[DFT (r2SCAN)] KMnO₄ (Pnma): K 3p orbital occupancy per atom = 6.0, K 3p-band center vs. VBM (occupied states) = -10.51 eV, Mn 3d orbital occupancy per atom = 4.7, Mn 3d-band center vs. VBM (occupied states) = -4.13 eV, O 2p orbital occupancy per atom = 4.6, O 2p-band center vs. VBM (occupied states) = -1.93 eV
[DFT (r2SCAN)] Sc₄AuS₂ (Cmcm): Sc 3d orbital occupancy per atom = 1.9, centre of gravity of the occupied Sc 3d states with respect to the Fermi energy = -2.37 eV, Au 5d orbital occupancy per atom = 9.5, centre of gravity of the occupied Au 5d states with respect to the Fermi energy = -5.12 eV, S 3p orbital occupancy per atom = 4.7, centre of gravity of the occupied S 3p states with respect to the Fermi energy = -5.40 eV
[DFT (r2SCAN)] Mg5Ag4Al (P4/mmm): Ag 4d orbital occupancy per atom = 9.9, centre of gravity of the occupied Ag 4d states with respect to the Fermi energy = -5.43 eV, Al 3p orbital occupancy per atom = 3.1, centre of gravity of the occupied Al 3p states with respect to the Fermi energy = -3.04 eV
[DFT (r2SCAN)] LiGd₂OsO₆ (P2₁/c): Gd 5d orbital occupancy per atom = 1.2, Gd 5d-band center vs. VBM (occupied states) = -4.07 eV, Gd 4f orbital occupancy per atom = 7.1, Gd 4f-band center vs. VBM (occupied states) = -3.63 eV, Os 5d orbital occupancy per atom = 5.3, Os 5d-band center vs. VBM (occupied states) = -4.44 eV
[DFT (r2SCAN)] LaYIr₄ (F4̄3m): La 5d orbital occupancy per atom = 2.4, centre of gravity of the occupied La 5d states with respect to the Fermi energy = -3.05 eV, La 4f orbital occupancy per atom = 0.3, centre of gravity of the occupied La 4f states with respect to the Fermi energy = -2.08 eV, Y 4d orbital occupancy per atom = 2.0, centre of gravity of the occupied Y 4d states with respect to the Fermi energy = -3.02 eV
[r2SCAN+rVV10] C₇H₅Cl₂NO (P1̄): N 2p orbital occupancy per atom = 3.2, N 2p-band center vs. VBM (occupied states) = -4.46 eV, Cl 3p orbital occupancy per atom = 5.1, Cl 3p-band center vs. VBM (occupied states) = -3.28 eV
[r2SCAN+U] BaFe₂Nb₂(PO₄)₆ (R3): Ba 5p orbital occupancy per atom = 5.9, Ba 5p-band center vs. VBM (occupied states) = -10.56 eV, Fe 3d orbital occupancy per atom = 5.6, Fe 3d-band center vs. VBM (occupied states) = -5.53 eV, Nb 4d orbital occupancy per atom = 2.5, Nb 4d-band center vs. VBM (occupied states) = -4.85 eV
[DFT (r2SCAN)] Cu₉Ga₂Ge (P4/mmm): Cu 3d orbital occupancy per atom = 9.7, centre of gravity of the occupied Cu 3d states with respect to the Fermi energy = -3.44 eV, Ga 4s orbital occupancy per atom = 1.3, centre of gravity of the occupied Ga 4s states with respect to the Fermi energy = -7.25 eV, Ga 4p orbital occupancy per atom = 2.8, centre of gravity of the occupied Ga 4p states with respect to the Fermi energy = -4.16 eV
[r2SCAN+U] Rb4Cu3HgF12 (Im-3m): F 2p orbital occupancy per atom = 5.8, F 2p-band center vs. VBM (occupied states) = -3.53 eV
[DFT (r2SCAN)] Pd₉PtSb₂ (P4/mmm): Sb 5p orbital occupancy per atom = 3.0, centre of gravity of the occupied Sb 5p states with respect to the Fermi energy = -4.83 eV
[r2SCAN+rVV10] KGdPo₂ (R3̄m): Po 6p orbital occupancy per atom = 4.8, Po 6p-band center vs. VBM (occupied states) = -1.69 eV
[DFT (r2SCAN)] TlAg₄F₇ (P1̄): Tl 6s orbital occupancy per atom = 0.6, Tl 6s-band center vs. VBM (occupied states) = -6.88 eV, Tl 6p orbital occupancy per atom = 0.5, Tl 6p-band center vs. VBM (occupied states) = -4.75 eV, Ag 4d orbital occupancy per atom = 9.9, Ag 4d-band center vs. VBM (occupied states) = -1.49 eV
[DFT (r2SCAN)] MgB₄O₇ (Cmcm): B 2p orbital occupancy per atom = 1.1, B 2p-band center vs. VBM (occupied states) = -6.15 eV, O 2p orbital occupancy per atom = 5.0, O 2p-band center vs. VBM (occupied states) = -3.85 eV
[DFT (r2SCAN)] La2Pd2Ag3 (C2/m): La 5d orbital occupancy per atom = 2.1, centre of gravity of the occupied La 5d states with respect to the Fermi energy = -2.39 eV, La 4f orbital occupancy per atom = 0.2, centre of gravity of the occupied La 4f states with respect to the Fermi energy = -2.46 eV, Pd 4d orbital occupancy per atom = 9.3, centre of gravity of the occupied Pd 4d states with respect to the Fermi energy = -3.23 eV
[DFT (r2SCAN)] Mg₂RhSi₃ (P6₃/mmc): Rh 4d orbital occupancy per atom = 8.7, centre of gravity of the occupied Rh 4d states with respect to the Fermi energy = -3.22 eV, Si 3p orbital occupancy per atom = 3.2, centre of gravity of the occupied Si 3p states with respect to the Fermi energy = -4.50 eV
[DFT (r2SCAN)] GdCo₂Si₂ (I4/mmm): Gd 5d orbital occupancy per atom = 2.4, centre of gravity of the occupied Gd 5d states with respect to the Fermi energy = -3.07 eV, Gd 4f orbital occupancy per atom = 7.1, centre of gravity of the occupied Gd 4f states with respect to the Fermi energy = -4.79 eV, Co 3d orbital occupancy per atom = 8.0, centre of gravity of the occupied Co 3d states with respect to the Fermi energy = -2.13 eV
[DFT (r2SCAN)] LaAg₁₀Zn₂ (Fmmm): Zn 3d orbital occupancy per atom = 10, centre of gravity of the occupied Zn 3d states with respect to the Fermi energy = -7.64 eV
[DFT (r2SCAN)] CrMnFe (P3̄m1): Cr 3d orbital occupancy per atom = 5.1, centre of gravity of the occupied Cr 3d states with respect to the Fermi energy = -2.50 eV, Mn 3d orbital occupancy per atom = 5.7, centre of gravity of the occupied Mn 3d states with respect to the Fermi energy = -2.60 eV, Fe 3d orbital occupancy per atom = 6.8, centre of gravity of the occupied Fe 3d states with respect to the Fermi energy = -2.30 eV
[DFT (r2SCAN)] CaAg3Ga2 (P6/mmm): Ag 4d orbital occupancy per atom = 9.8, centre of gravity of the occupied Ag 4d states with respect to the Fermi energy = -5.33 eV, Ga 4s orbital occupancy per atom = 1.4, centre of gravity of the occupied Ga 4s states with respect to the Fermi energy = -6.58 eV, Ga 4p orbital occupancy per atom = 2.7, centre of gravity of the occupied Ga 4p states with respect to the Fermi energy = -3.07 eV
[r2SCAN+U] CsPu₂Cl₁₁ (Ibam): Cs 5p orbital occupancy per atom = 6.0, Cs 5p-band center vs. VBM (occupied states) = -6.22 eV, Pu 6d orbital occupancy per atom = 2.4, Pu 5f orbital occupancy per atom = 4.8, Pu 5f-band center vs. VBM (occupied states) = -1.78 eV, Cl 3p orbital occupancy per atom = 5.2
[DFT (r2SCAN)] Zr3C2N (I4/mmm): Zr 4d orbital occupancy per atom = 2.6, centre of gravity of the occupied Zr 4d states with respect to the Fermi energy = -3.79 eV, C 2p orbital occupancy per atom = 3.3, centre of gravity of the occupied C 2p states with respect to the Fermi energy = -3.13 eV, N 2p orbital occupancy per atom = 4.2, centre of gravity of the occupied N 2p states with respect to the Fermi energy = -4.72 eV
[r2SCAN+rVV10] C₇H₉N₂NaO₆ (P1̄): C 2p orbital occupancy per atom = 2.6, C 2p-band center vs. VBM (occupied states) = -5.46 eV, O 2p orbital occupancy per atom = 4.7, O 2p-band center vs. VBM (occupied states) = -4.05 eV, N 2p orbital occupancy per atom = 3.0, N 2p-band center vs. VBM (occupied states) = -6.70 eV
[DFT (r2SCAN)] Sc₆AuAs₂Se₃ (C2/m): Sc 3d orbital occupancy per atom = 1.9, centre of gravity of the occupied Sc 3d states with respect to the Fermi energy = -2.86 eV, Au 5d orbital occupancy per atom = 9.5, centre of gravity of the occupied Au 5d states with respect to the Fermi energy = -5.36 eV, As 4s orbital occupancy per atom = 1.6, centre of gravity of the occupied As 4s states with respect to the Fermi energy = -11.50 eV
[DFT (r2SCAN)] Sc2GeSe (R-3m): Se 4p orbital occupancy per atom = 4.8, centre of gravity of the occupied Se 4p states with respect to the Fermi energy = -4.20 eV